Simulation summary

We ran HSE06-D3(BJ)//r²SCAN+rVV10 on the reaction O-H* + Ti(NMe2)4 → O-Ti(NMe2)3* + HNMe2 (Ti(NMe2)4 = tetrakis(dimethylamido)titanium) at a full inhibitor layer of bis(dimethylamino)dimethylsilane (bound by SiMe2(NMe2)2 + H* → SiC4H12N* + C2H7N; 2.1 per nm²) on amorphous SiO2 with 4.1 OH per nm² (1.45 nm² cell) (remark: not checked against measurements; one patch of a glass that a learned potential made; the slab has a lower form) and found that its reaction energy before product desorption, relative to the separated reactants is -0.44 eV and its reaction energy including product desorption, relative to the separated reactants is -0.60 eV.

We ran RPBE//rev-vdW-DF2 on the reaction SiBr2Cl* → SiBr2* + Cl* on Si-terminated C49-TiSi2(021) (axes a < c < b) (remark: not checked against measurements) and found that its energy change of the surface reaction, each species adsorbed on its own is -0.54 eV.

We ran optB88-vdW//rev-vdW-DF2 on the reaction W(CH3)Br* → W(CH3)* + Br* on W(110) (remark: this method puts whole depositions too far uphill) and found that its energy change of the surface reaction, each species adsorbed on its own is 0.33 eV.

We ran RPBE//r²SCAN+rVV10 on the etch step F2(g) → F (on a further Si) + F (on its neighbour Ge and the site's own Ge), with the surface's Ge-Ge (the named bond) parted (the first reaction of F2 near the Ge-Ge back bond of (*Ge)2(*SiH)GeH) on Si0.5Ge0.5(100) 2×1 with a single H bonded to each dimer atom (cell area 1.22 nm²) (remark: not checked against measurements; one random arrangement of the alloy) and found that its reaction energy relative to the separated reactants is -4.37 eV.

We ran optB88-vdW//r²SCAN+rVV10 on the reaction [C2H3N3]* + Ru(tmm)(CO)3 → [C2H3N3]Ru(tmm)(CO)2* + CO (Ru(tmm)(CO)3 = tricarbonyl(trimethylenemethane)ruthenium) at a full inhibitor layer of 1,2,4-triazole (bound by triazole → C2H3N3*; 3.8 per nm²), less one molecule per cell, on clean (0001) surface of ruthenium (supercell area of 1.57 nm²) (remark: not checked against measurements) and found that its reaction energy before product desorption, relative to the separated reactants is -2.85 eV.

When the reaction H* + H* → H2(g) (recombinative desorption) at two neighbouring atoms of a step's edge (Si-H and Si-H) on H-covered Si(001)-2×1 with unrebonded SB steps (4.73 nm² cell) is calculated with HSE06-D3(BJ)//r²SCAN+rVV10 (remark: not checked against measurements; its electronic state is in doubt), the reaction energy to the adsorbed products, before desorption is 2.24 eV and the energy required to desorb the gaseous product is 0.08 eV.

We ran optB88-vdW//rev-vdW-DF2 on splitting of chemisorbed CH3OH into adsorbed CH3O and a hydrogen adatom on Si-terminated Mo5Si3(110) (remark: not checked against measurements) and found that its energy change of the surface reaction, each species adsorbed on its own is -1.21 eV.

We ran r²SCAN+rVV10 on the reaction O-H* + Hf(MeCp)2Me2 → O-Hf(MeCp)Me2* + MeCpH (Hf(MeCp)2Me2 = dimethylbis(methylcyclopentadienyl)hafnium) at a full inhibitor layer of bis(dimethylamino)dimethylsilane (bound by SiMe2(NMe2)2 + H* → SiC4H12N* + C2H7N; 1.7 per nm²) on a-HfO2 with an OH site density of 6.7 sites/nm² (supercell area of 1.19 nm²) (remark: not checked against measurements; a surface atom is drawn up, over an unknown barrier; one patch of a glass that a learned potential made) and found that its reaction energy before product desorption, relative to the separated reactants is 2.05 eV and its reaction energy including product desorption, relative to the separated reactants is 1.47 eV.

When cyclo[CH(SiH)CHCHCHCH](ads) → cyclo[CH(Si)CHCHCHCH](ads) + H(ads) over Si-terminated NbSi2 (10-12) is calculated with rev-vdW-DF2 (remark: not checked against measurements), the energy change of the surface reaction, each species adsorbed on its own is -0.36 eV.

We ran HSE06-D3(BJ)//r²SCAN+rVV10 on the reaction Hf(MeCp)2Me(OMe) → Hf(MeCp)2(OMe)* + Me* (Hf(MeCp)2Me(OMe) = methoxo(methyl)bis(methylcyclopentadienyl)hafnium) on unpassivated a-Al2O3 slab without adsorbates (supercell area of 1.11 nm²) (remark: not checked against measurements; one patch of a glass that a learned potential made) and found that its reaction energy before product desorption, relative to the separated reactants is -3.06 eV.

We ran RPBE//rev-vdW-DF2 on splitting of Al(C2H5)2* into Al(C2H5)* + C2H5* on the mixed aluminum/iridium-terminated IrAl(110) surface (remark: this method puts whole depositions too far uphill) and found that its energy change of the surface reaction, each species adsorbed on its own is -0.53 eV.

We ran rev-vdW-DF2 on the reaction MoCp2* + H* → Mo(Cp)* + CpH* on Mo/Si-terminated tetragonal MoSi2(110) (remark: this method puts whole depositions too far uphill) and found that its energy change of the surface reaction, each species adsorbed on its own is -0.34 eV.